{"compound": "Mo((CH3)3CN)2(N(CH3)2)2* dissociating to Mo((CH3)3CN)(N(CH3)2)2* + (CH3)3CN* on Mo(110) with θ(Zn) = 14.3 nm⁻²", "system": "1.75 nm² cell", "method": "harmonic transition-state theory on optB88-vdW//rev-vdW-DF2", "remark": "the same calculation in rev-vdW-DF2 missed its lab check on clean surfaces' barriers; may be too fast, as any rise to the separated fragments isn't counted", "log10 k_f(200 °C) in s⁻¹": -10.3, "log10 k_f(300 °C) in s⁻¹": -6.5, "log10 k_f(400 °C) in s⁻¹": -3.8, "log10 of the reaction probability per gas-surface collision at 300 °C": -17.0}
{"compound": "the reaction CCHCHC(O)CCHCHC* → CCHCHCCO* + CHCHC* on Pt(111)", "method": "harmonic transition-state theory on optB88-vdW//rev-vdW-DF2", "remark": "the same calculation in rev-vdW-DF2 missed its lab check on barriers", "log10 k_f(200 °C) in s⁻¹": 3.2, "log10 k_f(300 °C) in s⁻¹": 5.2, "log10 k_f(400 °C) in s⁻¹": 6.5, "log10(k_rev/s⁻¹) at 300 °C, per site at unit coverages": 1.5}
{"compound": "elementary step IrF6* → IrF5* + F* on B-covered Ir(211) with 3.7 preadsorbed B atoms per nm²", "system": "1.09 nm² cell", "method": "harmonic transition-state theory on r2SCAN+rVV10//rev-vdW-DF2", "remark": "the same calculation in rev-vdW-DF2 missed its lab check on clean surfaces' barriers; may be too fast, as any rise to the separated fragments isn't counted; further bonds break past the saddle", "log10 k_f(200 °C) in s⁻¹": 11.7, "log10 k_f(300 °C) in s⁻¹": 12.0, "log10 k_f(400 °C) in s⁻¹": 12.2, "log10 of the reaction probability per gas-surface collision at 300 °C": 0.0}
{"compound": "Cl loss from SiCl4* to give SiCl3* and Cl* on the Si-terminated (111) facet of CoSi2 already carrying 5.4 Co adatoms per nm²", "system": "1.12 nm² cell", "method": "harmonic transition-state theory on optB88-vdW//rev-vdW-DF2", "remark": "the same calculation in rev-vdW-DF2 missed its lab check on clean surfaces' barriers; the program warned about an electronic state; the saddle is mainly another motion than the bond's breaking; may be too fast, as any rise to the separated fragments isn't counted", "log10 k_f(200 °C) in s⁻¹": 9.7, "log10 k_f(300 °C) in s⁻¹": 10.2, "log10 k_f(400 °C) in s⁻¹": 10.6, "log10 of the reaction probability per gas-surface collision at 300 °C": 0.0}
{"compound": "reaction AlH3(N(CH3)3)* → AlH3* + N(CH3)3* on Al/Sc-terminated Al3Sc(111) precovered with 3.4 N(CH3)2 per nm²", "system": "1.16 nm² cell", "method": "harmonic transition-state theory on optB88-vdW//rev-vdW-DF2", "remark": "the same calculation in rev-vdW-DF2 missed its lab check on clean surfaces' barriers; the layer rearranges into a higher form than its reference, and a lower one may exist; an adsorbed state may be short-lived; only an estimate, as no saddle converged; may be too fast, as any rise to the separated fragments isn't counted", "log10 k_f(200 °C) in s⁻¹": 9.4, "log10 k_f(300 °C) in s⁻¹": 10.1, "log10 k_f(400 °C) in s⁻¹": 10.6}
{"compound": "the reaction CH3CH2CH2CH2* → CH3CH2CH2CH* + H* on Si-terminated ZrSi2(021) (axes c < a < b)", "method": "harmonic transition-state theory on optB88-vdW//rev-vdW-DF2", "remark": "the same calculation in rev-vdW-DF2 missed its lab check on barriers", "log10 k_f(200 °C) in s⁻¹": 3.1, "log10 k_f(300 °C) in s⁻¹": 4.9, "log10 k_f(400 °C) in s⁻¹": 6.2, "log10(k_rev/s⁻¹) at 300 °C, per site at unit coverages": 6.5}
{"compound": "the reaction WOCl4* → WCl4* + O* on Si-terminated tetragonal WSi2(112) precovered with 7.2 H per nm²", "system": "1.24 nm² cell", "method": "harmonic transition-state theory on rev-vdW-DF2", "remark": "this method missed its lab check on clean surfaces' barriers; the layer rearranges into a higher form than its reference, and a lower one may exist; DFT didn't follow the whole path; may be too fast, as any rise to the separated fragments isn't counted", "log10 k_f(200 °C) in s⁻¹": -2.8, "log10 k_f(300 °C) in s⁻¹": 0.0, "log10 k_f(400 °C) in s⁻¹": 2.0}
{"compound": "the reaction Ru(CO)5* → Ru(CO)4* + CO* on Ru(0001) precovered with 7.5 CO per nm²", "system": "1.59 nm² cell", "method": "harmonic transition-state theory on r2SCAN+rVV10//rev-vdW-DF2", "remark": "the same calculation in rev-vdW-DF2 missed its lab check on clean surfaces' barriers; a ligand is bound by another atom than usual; an adsorbed state may be short-lived; the saddle has no imaginary mode on a rigid slab; may be too fast, as any rise to the separated fragments isn't counted", "log10 k_f(200 °C) in s⁻¹": 6.8, "log10 k_f(300 °C) in s⁻¹": 8.0, "log10 k_f(400 °C) in s⁻¹": 8.9}